PBEsol+D3(BJ) run on Cd₃Mg₂Se₃Te₂ in R3m, no. 160, -3.6% strain along the [0001] axis, no transverse cell relaxation finished: calculated smallest direct gap = 0.542 eV
PBE0 run on As₃GaIn₄P₂ in R3m, no. 160, 2 GPa finished: calculated smallest direct gap = 1.274 eV
LAK run on PbSe in R3m finished: calculated smallest direct gap = 2.176 eV; vs measured: PbSe (rocksalt, Fm-3m): smallest direct gap = 0.29 eV (300 K)
HSE06 hybrid DFT run on O₄RuW in I4₁md, no. 109 finished: calculated smallest direct gap = 1.489 eV